Formula, Symmetry, System, Theory, Remark, Result
rubidium iodide, Pm3̄m, in the CsI lattice, DFT-PBE, -, reciprocal of the direction-averaged inverse hole effective mass 1.114 m₀
CdInAlO4, R3m, -0.75% biaxial strain in the (0001) plane, DFT-PBEsol, -, reciprocal of the direction-averaged inverse hole effective mass 2.416 m₀; energy relative to the unstrained structure 1.019 meV/atom; ⟨σ∥⟩ (tension positive) -1.774 GPa
Cd₂Mg₂S₃Se, Pmm2, -, PBE+D3, -, reciprocal of the direction-averaged inverse hole effective mass 0.486 m₀
Mg3Zn2O5, R-3m, -, DFT-PBE, -, reciprocal of the direction-averaged inverse hole effective mass 1.191 m₀
ZnIn2Te4, I-4, at 3 GPa, DFT-r2SCAN, -, reciprocal of the direction-averaged inverse hole effective mass 0.222 m₀
Zn₃HgSe₄, Pm, ε_biax = -1% in the (010) plane, DFT-PBEsol, -, reciprocal of the direction-averaged inverse hole effective mass 0.150 m₀; energy relative to the unstrained structure 1.624 meV/atom; ⟨σ∥⟩ (tension positive) -1.012 GPa
CdZn3S2Te2, P-4m2, "+1.6% biaxial strain in the (001) plane, other dimensions held", DFT-PBE, doubtful, reciprocal of the direction-averaged inverse hole effective mass 0.209 m₀
hafnium germanate, P4̄m2, -, revPBE, doubtful, reciprocal of the direction-averaged inverse hole effective mass 1.594 m₀